According to r²SCAN, Mg6Pd2AlGa [Pmm2] (+1% uniaxial strain along [010]) has a volume per atom of 19.2 Å3/atom.